Calculated properties

At the DFT-LDA level, rutile hafnium oxide shows a unit-cell edge length a of 4.777 Å and a cell length c of 3.180 Å.